Simulation summary

According to PBEsol, Ge₆SiC (space group P3m1, #156) (+0.75% (0001) biaxial strain) has a volume of 19.9 Å³/atom.
At the PET-MAD-S 1.6 (machine-learned potential) level, RbKAu₂SeS (space group Amm2, #38) (biaxially strained by +1% in the (001) plane, cell otherwise fixed) shows an energy relative to the unstrained cell of 0.685 meV/atom and a mean in-plane stress, positive in tension of 0.347 GPa.
According to r2SCAN, CsRbSrSe2O8 (space group R3m) has a mean electron mass of 0.51 m_e.
At the r2SCAN level, TaSi₃Ge₄ (space group Pm, #6) shows a density of 5.093 g/cm³, a mean distance to the nearest neighbour of 2.421 Å, a lattice constant a of 5.793 Å, a lattice constant b of 3.911 Å, a lattice constant c of 7.997 Å and a β of the conventional cell of 90.00 °.
At the revPBE0 level, barium monoaluminate (space group Ama2, #40) shows a calculated smallest direct gap of 6.482 eV. When BaAl2O4 (P63) is measured, the band gap is 5.8 eV (approximate).
According to evGW@r²SCAN, Li2ZnPbO4 (space group I-42m) (on the lattice of Li2CdPbO4) has a calculated band gap of 2.18 eV.
At the r2SCAN level, Mg₂ZnHg₃Se₃Te₃ (space group Cm, #8) shows a calculated band gap of 0.45 eV.
At the DD-r²SCANH level, InGaAl₂Sb₄ (space group Cm, #8) shows a calculated band gap of 1.12 eV.
At the LDA level, MgK2ZnH4F2 (space group I4/mmm) shows a volume of 11.9 Å³/atom.
At the r²SCAN+SOC level, CsYSnCl₆ (space group P312, #149) (-0.75% (0001) biaxial strain) shows a volume of 37.9 Å³/atom.
According to rev-vdW-DF2, BaPdSbO₆ (space group P312, #149) has a volume of 15.6 Å³/atom.
According to r2SCAN, Ba2ZrTaO6 (space group Fm-3m) has a density of states within about 0.2 eV of the Fermi level of 0.198 states/eV per atom, a shear modulus (Hill average) of 94.14 GPa, a Young's modulus (Hill average) of 240.1 GPa, an elastic constant C11 of 341.8 GPa, an elastic constant C12 of 95.85 GPa and an elastic constant C44 of 78.65 GPa.